Simulation summary

compound	symmetry	case	theory	remark	result
Pb_Se in free-standing monolayer 2H-MoSe2	-	-	rev-vdW-DF2	such values missed their lab check	transition level ε(1+/0) measured from the VBM 0.16 eV; transition level ε(1+/0) measured down from the CBM 1.33 eV; CTL (+1/0) w.r.t. vacuum -5.37 eV; transition level ε(0/1-) measured from the VBM 1.09 eV; transition level ε(0/1-) measured down from the CBM 0.41 eV; CTL (0/-1) w.r.t. vacuum -4.45 eV
rhombohedral LaAlO3	-	Au_i	HSE06	a lower state may be missing; spin-orbit coupling matters here, and is left out; less sure for a partly filled d or f shell; r2SCAN misplaces the host's 4f levels; a charge may not be stable; the host's gap may be too narrow; this method missed its lab check	transition level ε(3+/2+) measured from the VBM 1.97 eV; transition level ε(3+/2+) measured down from the CBM 3.51 eV; transition level ε(2+/1+) measured from the VBM 2.09 eV; transition level ε(2+/1+) measured down from the CBM 3.39 eV
Si	-	N_Si-Sn_Si complex, N↑ − N↓ equivalent to 1 μB at q = 0 and 0 μB at q = -1	HSE06	-	transition level ε(0/1-) measured from the VBM 0.97 eV; transition level ε(0/1-) measured down from the CBM 0.17 eV
cobalt interstitial in amorphous Ga2O3	-	averaged over cells with only the lowest-energy site of each counted	r2SCAN	not checked against measurements; a learned potential made the glass	transition level ε(3+/2+) measured from the VBM 0.62 eV
tetragonal SrTiO3	I4/mcm	Cu_Ti, N↑ − N↓ equivalent to 0 μB at q = +1 and 1 μB at q = 0	HSE06	depends on the cell's size; the host itself traps this carrier about as well; may include a distortion of the host itself	transition level ε(1+/0) measured from the VBM 0.62 eV; transition level ε(1+/0) measured down from the CBM 2.73 eV
tetragonal MgF2	-	Ag_i	DD-RSH-CAM	a lower state may be missing; less sure for a partly filled d or f shell; the host's gap may be too wide; the guest may have taken a host atom's site; this method missed its lab check	transition level ε(2+/1+) measured from the VBM 5.22 eV; transition level ε(2+/1+) measured down from the CBM 8.99 eV; transition level ε(1+/1-) measured from the VBM 11.09 eV; transition level ε(1+/1-) measured down from the CBM 3.13 eV
rhodium interstitial in amorphous GeO2	-	averaged over cells with only the lowest-energy site of each counted	DD-PBE0 on r2SCAN geometries	not checked against measurements; a learned potential made the glass; this method may prefer other sites	transition level ε(2+/1+) measured from the VBM 3.78 eV; transition level ε(1+/0) measured from the VBM 5.10 eV
(CO)_S defect in isolated 1L 1T-HfS2	-	-	dielectric-dependent range-separated hybrid r2SCAN	one charge is never the lowest in HSE06 (negative U); such values missed their lab check	transition level ε(2+/1+) measured from the VBM 1.69 eV; transition level ε(2+/1+) measured down from the CBM 1.36 eV; CTL (+2/+1) w.r.t. vacuum -5.80 eV